We ran PET-OMAD-S (machine-learned potential) on Ba4HfZr3S12 (P-1) and found that its ΔH_mix relative to BaZrS3 (Pnma) and BaHfS3 (Pnma) is -0.367 meV/atom.